[DFT-HSE06] WSe2, Sc dopant on a W site in a sheet, 14.3% Sc: E_vac − EF = 5.46 eV
[DFT-PBEsol] Al4Ir3Ru3Ti2 [Imm2], Co dopant on an Ir site (next to 6 Al, 4 Ir, 2 Ru and 2 Ti), 1 in 6: ΔE_sub = 0.91 eV
[DFT-HSE06] CsCNSe(010) surface [Pnma], 9.5 Å film: ionization potential = 5.80 eV
[DFT-r2SCAN] SrAg9Zn3 [P-1], neutral Sr interstitial, 26-atom cell: largest displacement magnitude among host-lattice atoms = 2.728 Å
[DFT-HSE06] TiO2-II, Sn dopant on a Ti site, 1 in 8: cell length a = 4.558 Å, b-axis length = 5.527 Å, lattice parameter c = 4.919 Å, avg. dopant–NN distance (6 neighbors) = 2.046 Å, lattice volume change on a per-atom basis = 2.151 %
[DFT-PBEsol] Pb2Pd, (100) thin film, about 14 Å thick, with Sn for the outermost Pb: mean nearest-neighbour (NN) spacing = 2.811 Å, geometric thickness (center to center of the outermost atoms) = 12.28 Å, distance from a substituted site to the nearest host atom in the film = 2.676 Å
[DFT-HSE06] rutile MoO2 [P4_2/mnm]: density of states N(E) averaged over approximately EF ± 0.2 eV = 0.081 states/eV per atom, spin polarisation of the electronic states near the Fermi level = 100 %, maximum atom-resolved spin moment = 1.378 Bohr magnetons
[PET-OMat-S (machine-learned potential)] NbTaP4 [P1]: bulk modulus B0 = 139 GPa
[PET-OMat-S (machine-learned potential)] Al3NiPtRu [P4mm], Zn dopant on a Pt site, 1 in 4: ΔE_sub = 2.00 eV
[DFT-r2SCAN] CrRh [P4/mmm], (110) surface, 11.1 Å film: E_vac − EF = 4.49 eV
[AM05] CdRbGeAs2 [P-1], neutral missing As atom (site 4 of 4), 40-atom cell, from the pure elements (remark: doubtful: it includes the strain energy of another functional's geometry): ΔEf = 1.54 eV
[DFT-PBEsol] Al2LaSi2 [I4/mmm], neutral missing Al atom, 45-atom cell: density of states N(E) averaged over approximately EF ± 0.4 eV = 0.486 states/eV per atom
[DFT-HSE06] Pd3Pt3Rh(10-11) surface [R-3], 11.4 Å film: calculated band gap = 0.00 eV
[DFT-PBEsol] Ga2CuTe4(101) surface [I-42m], 10.3 Å film: density of states N(E) averaged over approximately EF ± 0.2 eV = 0.552 states/eV per atom
[DFT-HSE06] Ca2SrAs2P [Amm2]: energy of mixing ΔE_mix (reference states: Ca3As2P and Sr3As2P, both in space group P-62m) = 10.08 meV atom⁻¹
[PBEsol+D3(BJ)] BiSb5SeTe8 [Cm] (remark: doubtful: the gap is so narrow that the bands may be inverted): CBM effective mass = 0.12 m₀
[BEEF-vdW] Ba2IrO6 [Fm-3m], neutral Ba vacancy, 72-atom cell: density of states N(E) averaged over approximately EF ± 0.4 eV = 0.597 states/eV per atom
[DFT-PBEsol] FeTlRb2O4 [I-4] (remark: not the ground state): total magnetic moment per atom = 0.62 μB per atom
[WC] ZnY5(101) surface [P4/mmm], 10.2 Å film: density of states N(E) averaged over approximately EF ± 0.2 eV = 1.528 states/eV per atom
[v2-sregTM] Al3PtTi2 [Cmmm], neutral missing Pt atom, 36-atom cell: density of states N(E) averaged over approximately EF ± 0.4 eV = 0.679 states/eV per atom
[PET-OMat-S (machine-learned potential)] AlNb2C MAX phase, Fe dopant on a Nb site, 1 in 16: ΔE_sub = 1.53 eV
[DFT-HSE06] LaNiCuGa [R3m]: density of states N(E) averaged over approximately EF ± 0.2 eV = 0.540 states/eV per atom, avg. Fermi velocity vF = 5.032 10⁵ m/s
[PBEsol+D3(BJ)] Al8P5Bi3 [Pm]: calculated band gap = 0.00 eV
[PBEsol+SOC] AuMn2N(11-20) surface [R-3m], 4.3 Å film (remark: doubtful): density of states N(E) averaged over approximately EF ± 0.2 eV = 0.656 states/eV per atom, maximum atom-resolved spin moment = 3.249 Bohr magnetons, maximum magnitude of the site-projected orbital moment = 0.027 Bohr magnetons
[revTPSS] AlScGe [P4/nmm], Ta dopant on a Sc site, 1 in 8: density of states N(E) averaged over approximately EF ± 0.4 eV = 0.454 states/eV per atom
[DFT-r2SCAN] LaIr2Al3 [Cmcm], (110) surface, 18.5 Å film: mean nearest-neighbour (NN) spacing = 2.580 Å, height difference between the highest and lowest nuclei in the film = 18.29 Å, closest atom–atom distance = 2.435 Å
[DFT-HSE06] ZnNaP [P6_3/mmc], neutral missing Na atom, 24-atom cell: calculated max. energy gap near EF = 1.973 eV, calculated energy gap between occupied and unoccupied states = 0.000 eV
[DFT-r2SCAN] Ag3Cu4 [Cm], (010) surface, 6.9 Å film: mean nearest-neighbour (NN) spacing = 2.498 Å, height difference between the highest and lowest nuclei in the film = 5.754 Å, closest atom–atom distance = 2.374 Å
[SCAN+rVV10] Ca2AsH(100) surface [P4/nmm], 8.7 Å film: CBM depth below vacuum = 1.51 eV
[DFT-r2SCAN] PtTiTe4 [P-3m1], Bi dopant on a Te site (next to 3 Ti), 1 in 16 (remark: doubtful): density of states N(E) averaged over approximately EF ± 0.4 eV = 0.359 states/eV per atom
[DFT-PBEsol] Au3Mn, (0001) thin film, about 9 Å thick, with Pd for the outermost Au: E_vac − EF = 4.94 eV
[DFT (LDA)] Pd3Co4Fe3 [P3m1]: density of states N(E) averaged over approximately EF ± 0.4 eV = 1.296 states/eV per atom, spin polarisation of the electronic states near the Fermi level = -43.74 %, maximum atom-resolved spin moment = 2.629 Bohr magnetons